Computed values

Compound & Space group & Functional & Result \\
\hline
CuNi$_6$W & P4/mmm, #123 & r²SCAN & resistivity times mean free path along worst axis 23.8 ×10⁻¹⁶ Ω m²; spin polarisation of current -13 % \\
AlHf$_4$Ge & I422, #97 & r²SCAN & resistivity times mean free path along worst axis 24.5 ×10⁻¹⁶ Ω m² \\
SnAs$_3$ & R$\bar{3}$m, #166 & r²SCAN & resistivity times mean free path along worst axis 30.7 ×10⁻¹⁶ Ω m² \\
AlAgSrGe$_2$ & I$\bar{4}$m2, #119 & r²SCAN & resistivity times mean free path along worst axis 23.3 ×10⁻¹⁶ Ω m² \\
EuVSi2O7 & C2 & r²SCAN+U & resistivity times mean free path along worst axis 494 ×10⁻¹⁶ Ω m²; spin polarisation of current 100 % \\
CdRh$_2$Th & P4/mmm, #123 & r²SCAN & resistivity times mean free path along worst axis 34.8 ×10⁻¹⁶ Ω m² \\
SrCa2Zn2 & Cmmm & r²SCAN & resistivity times mean free path along worst axis 29.9 ×10⁻¹⁶ Ω m² \\
Ga$_3$PtMg$_3$Si$_2$ & P$\bar{6}$2m, #189 & r²SCAN & resistivity times mean free path along worst axis 26.1 ×10⁻¹⁶ Ω m² \\